Computed values

Calculations on CdCoFe2V2O10 in Pmn21 with DFT (r2SCAN) (remark: the magnetic order is undecided) yield a largest atomic moment of 3.77 μB, a magnetisation of 0.00 T and a lead of parallel spins over the best other order of -84 meV per magnetic atom.
With DFT (r2SCAN), we obtain for Co₅Pd₃ in P4/nmm (remark: the magnetic order is undecided) a largest atomic moment of 2.28 μB, a magnetisation of 1.24 T, a size of the spin polarisation at Fermi level of 70 % and a lead of parallel spins over the best other order of 3 meV per magnetic atom.